DFT results

cubic Ag1 Li2 Sb1 (F4̄3m); r²SCAN; conduction-band density of states effective mass: 0.13 m_0; lightest principal electron mass: 0.15 m_0; maximum directional electron effective mass: 0.15 m_0; CB to CB+1 separation ΔE at the CBM k-point: 1.71 eV; hole density-of-states effective mass: 0.93 m_0; hole effective mass in the lightest direction: 0.21 m_0
monoclinic B1 Li1 Mg1 O3 (C2/c); r²SCAN; conduction-band density of states effective mass: 0.53 m_0; lightest principal electron mass: 0.43 m_0; maximum directional electron effective mass: 0.60 m_0; CB to CB+1 separation ΔE at the CBM k-point: 1.96 eV; hole density-of-states effective mass: 5.46 m_0; hole effective mass in the lightest direction: 1.59 m_0
K2PdBr6 (R-3); r2SCAN+rVV10; conduction-band density of states effective mass: 1.155 m_0; lightest principal electron mass: 0.53 m_0; maximum directional electron effective mass: 0.602 m_0; CB to CB+1 separation ΔE at the CBM k-point: 1.11 eV; hole density-of-states effective mass: 4.791 m_0; hole effective mass in the lightest direction: 1.614 m_0
MgMnSeS (P4/nmm); r²SCAN; conduction-band density of states effective mass: 1.87 m_0; lightest principal electron mass: 1.04 m_0; maximum directional electron effective mass: 22.24 m_0; CB to CB+1 separation ΔE at the CBM k-point: 0.30 eV; hole density-of-states effective mass: 0.85 m_0; hole effective mass in the lightest direction: 0.26 m_0